Simulation summary

Formula	Case	Functional	d(H–H) at the saddle point for the bond being cleaved [Å]	Magnitude of the TS imaginary frequency with the slab atoms held fixed [cm⁻¹]	net charge on the adsorbate at the saddle point (Bader partitioning) [e]	ΔZPE‡ (forward) [eV]
H<sub>2</sub>(ads) → 2 H(ads) on Ru(0001) with 6.9 preadsorbed Cl atoms per nm²	1.02 nm² cell	rev-vdW-DF2	1.18	770	-0.12	0.00